BaSrCaSnO [Pmmm] (SL with (m, n) = (1, 1)) was studied in MACE-MPA-0+D3(BJ) (machine-learned potential), where its bulk modulus B equals 48 GPa.
Within PET-OMat-S (machine-learned potential), Pt6SnPb [R-3m] (SL with (m, n) = (2, 2)) is found to have a bulk modulus B of 180 GPa.
Within PET-MAD-S 1.6 (machine-learned potential), HfSiC2 [Pmc21] is found to have a bulk modulus B of 170 GPa.
Within SevenNet-l3i5 (machine-learned potential), Co4Ni4N [I4/mmm] (SL with (m, n) = (1, 1)) is found to have a bulk modulus B of 299 GPa.
YLuBi2O8 [C2] (SL with (m, n) = (1, 1)) was studied in SevenNet-l3i5 (machine-learned potential), where its bulk modulus B equals 115 GPa.
ZrRu2Si2 [I4/mmm] was studied in PET-OMAD-S (machine-learned potential), where its bulk modulus B equals 189 GPa.
Within MACE-MPA-0 (machine-learned potential), Ca4Co3Ir3Pb2 [R-3m] (1 + 1 superlattice) is found to have a bulk modulus B of 91 GPa.
Pt2Mg3Ag3 [R-3m] (SL with (m, n) = (1, 1)) was studied in DFT (PBEsol), where its bulk modulus B equals 116 GPa.